DFT results

r2SCAN gives the (211) surface of Ta3Sb (Pm-3n) (ending in Ta over TaSb) a mean in-plane tensile surface stress of 1.9 N/m. r2SCAN gives the (40-1) face of Cr2FeS4 (C2/m, monoclinic) (top layer S, then Cr) a mean in-plane tensile surface stress of 1.5 N/m. r2SCAN+rVV10 gives the (107) face of Ge5Te4Se (I4/mmm, tetragonal) (top layer a half-occupied layer of Se, then Ge) a mean in-plane tensile surface stress of 0.7 N/m. r2SCAN predicts that the (100) face of CuHoS2 (Pnma, orthorhombic) (top layer CuS, then Ho) (remark: 4f levels left out) has a mean in-plane tensile surface stress of 0.0 N/m. r2SCAN predicts that the (10-11) surface of Mo3N2 (R-3m) (ending in N over Mo) has a mean in-plane tensile surface stress of 1.2 N/m. r2SCAN gives the (211) face of FeScB4 (Pbam, orthorhombic) (top layer FeScB4, then FeScB4) a mean in-plane tensile surface stress of 2.4 N/m. r2SCAN predicts that the (110) surface of CoPt8 (I4/mmm) (ending in 3 Pt over CoPt2) has a mean in-plane tensile surface stress of 3.1 N/m. r2SCAN+rVV10 gives the (100) face of SmTe2 (P4/nmm, tetragonal) (top layer a half-occupied layer of SmTe2, then SmTe2) a mean in-plane tensile surface stress of 0.7 N/m. r2SCAN+rVV10 gives the (10-10) face of Bi2FeTb6 (P-62m, hexagonal) (top layer Tb, then Bi and Tb) a mean in-plane tensile surface stress of -0.1 N/m. r2SCAN+rVV10 predicts that the (0001) face of Cu2Mg2Ca3Sb4 (P-3m1, trigonal) (top layer Mg, then Sb) has a mean in-plane tensile surface stress of 0.1 N/m. r2SCAN predicts that the (100) face of In9Ni4Y11 (Cmmm, orthorhombic) (top layer 2 In (out of Ni2In2), then a half-occupied layer of Y, Y, 2 Ni (out of Ni2In2) and 2 In) has a mean in-plane tensile surface stress of 0.4 N/m. r2SCAN+rVV10 gives the (010) face of SnHgAg2Se4 (Pmn2_1, orthorhombic) (top layer 2 Se, then 2 Ag) a mean in-plane tensile surface stress of 0.3 N/m. r2SCAN gives the (100) face of Ru2MgSc3 (P4/mmm, tetragonal) (top layer a half-occupied layer of MgRu2, then 3 Sc) a mean in-plane tensile surface stress of 0.9 N/m. r2SCAN+rVV10 predicts that the (010) surface of SbSe2 (C2/m) (ending in SbSe2 over SbSe2) has a mean in-plane tensile surface stress of 0.0 N/m. r2SCAN gives the (0001) face of AlSc2 (P6_3/mmc, hexagonal) (top layer a half-occupied layer of Sc, then ScAl) a mean in-plane tensile surface stress of 0.6 N/m. r2SCAN gives the (001) face of alpha-MoB (top layer B, then Mo) a mean in-plane tensile surface stress of 3.8 N/m. r2SCAN predicts that the (100) face of Tl3La5 (I4/mcm, tetragonal) (top layer La, then Tl) has a mean in-plane tensile surface stress of -0.2 N/m. r2SCAN+rVV10 predicts that the (10-12) face of Rb3Sb2Br9 (P-3m1, trigonal) (top layer a half-occupied layer of Br, then Sb) has a mean in-plane tensile surface stress of 0.0 N/m. r2SCAN gives the (11-21) face of Ru3YSi2 (P6/mmm, hexagonal) (top layer a half-occupied layer of Ru, then YRu2Si2) a mean in-plane tensile surface stress of 2.5 N/m. r2SCAN gives the (001) face of PdEuKO3 (C2/m, monoclinic) (top layer K, then O) a mean in-plane tensile surface stress of 0.1 N/m. r2SCAN gives the (10-12) face of V2SnO6 (P-31m, trigonal) (top layer O, then V, O and O) a mean in-plane tensile surface stress of -0.5 N/m. r2SCAN predicts that the (110) face of TaH2 (Fm-3m, cubic) (top layer a half-occupied layer of TaH2, then TaH2) has a mean in-plane tensile surface stress of 1.8 N/m. r2SCAN+rVV10 predicts that the (100) face of Ge2AsTe4 (C2/m, monoclinic) (top layer a half-occupied layer of As, then 2 Te) has a mean in-plane tensile surface stress of 0.1 N/m. r2SCAN gives the (001) face of Cu2CoSc8 (C2/m, monoclinic) (top layer Sc, then Sc and Cu) a mean in-plane tensile surface stress of 1.1 N/m.